[DFT-r2SCAN] CaO: static dielectric constant ε_0 = 14.0 [experimental value: static permittivity = 11.8 (ceramic, at 1 MHz)]
[DFT-r2SCAN] rhombohedral Bi2TeS2 (space group R3m): static dielectric constant ε_0 = 66.7
[r2SCAN+rVV10] Li3TlCl6 (space group C2): static dielectric constant ε_0 = 10.9
[r2SCAN+D4] trigonal TeS (space group P3221): static dielectric constant ε_0 = 11.8